DFT results

[hybrid DFT (HSE06)] Fr2ScTlBr6 [Fm-3m], neutral Tl interstitial, 30-atom cell: theoretical largest spacing between adjacent energy levels near the Fermi level = 2.862 eV, theoretical energy gap between occupied and unoccupied states = 0.145 eV, total spin moment per cell = 1 μB, largest local spin magnetic moment μ_spin = 0.255 μB
[HSE06+D3(BJ)] triclinic NbSe₂Cl₂ [P-1]: theoretical largest spacing between adjacent energy levels near the Fermi level = 1.876 eV, theoretical energy gap between occupied and unoccupied states = 1.876 eV
[HISS] monoclinic TiV₃O₈ (titanium vanadium oxide) [Pm], neutral vanadium-site vacancy (site 1 of 3), supercell of 24 atoms (remark: doubtful): theoretical largest spacing between adjacent energy levels near the Fermi level = 2.346 eV
[hybrid DFT (HSE06)] tetragonal ScAgTl₂F₆ (scandium silver thallium fluoride) [I4/m], Hg on the Tl site, substitution level 1/6: theoretical largest spacing between adjacent energy levels near the Fermi level = 1.901 eV, theoretical energy gap between occupied and unoccupied states = 1.279 eV, total spin moment per cell = 1 μB, largest local spin magnetic moment μ_spin = 0.495 μB
[TASK] CdHgZnSe3 [P1], In substituting for Hg (site 2 of 2), 1 in 4: theoretical largest spacing between adjacent energy levels near the Fermi level = 1.149 eV, theoretical energy gap between occupied and unoccupied states = 0.000 eV
[hybrid DFT (HSE06)] tetragonal Hg₆S₂Se₃Te [P-4m2], neutral Hg-site vacancy (site 2 of 3), supercell of 24 atoms: theoretical largest spacing between adjacent energy levels near the Fermi level = 0.566 eV, theoretical energy gap between occupied and unoccupied states = 0.566 eV
[DD-RSH-CAM] hexagonal Ba₂SrCl₆ (barium strontium chloride) [P-62m]: theoretical largest spacing between adjacent energy levels near the Fermi level = 7.385 eV, theoretical energy gap between occupied and unoccupied states = 7.385 eV
[GW (G₀W₀@r2SCAN)] orthorhombic ordered ZnSe₀.₇₅Te₀.₂₅ [Pmm2]: theoretical largest spacing between adjacent energy levels near the Fermi level = 2.245 eV, theoretical energy gap between occupied and unoccupied states = 2.245 eV
[hybrid DFT (HSE06)] rhombohedral Ba₂La₂CoTe₂O₁₂ [R-3], neutral O-site vacancy (next to 1 Te), supercell of 38 atoms: theoretical largest spacing between adjacent energy levels near the Fermi level = 2.914 eV, theoretical energy gap between occupied and unoccupied states = 2.914 eV, total spin moment per cell = 6 μB, largest local spin magnetic moment μ_spin = 2.698 μB
[hybrid DFT (HSE06)] tetragonal WO3 [P4/ncc], Ce substituting for W, 25% Ce (remark: doubtful: the moment doesn't fit the electron count, so bands are partly filled on this k-mesh): theoretical largest spacing between adjacent energy levels near the Fermi level = 1.240 eV, theoretical energy gap between occupied and unoccupied states = 0.000 eV, total spin moment per cell = 1.778 μB, largest local spin magnetic moment μ_spin = 0.399 μB; vs measured: undoped WO3 (P21/c): band gap 2.7 eV
[BEEF-vdW] Bi3InS6 [Cmc21], neutral Bi-on-In antisite, 40-atom cell: theoretical largest spacing between adjacent energy levels near the Fermi level = 1.316 eV, theoretical energy gap between occupied and unoccupied states = 1.316 eV
[rev-vdW-DF2] triclinic ordered W₀.₇₅Mo₀.₂₅S₀.₇₅Te₁.₂₅ [P1]: theoretical largest spacing between adjacent energy levels near the Fermi level = 0.446 eV, theoretical energy gap between occupied and unoccupied states = 0.446 eV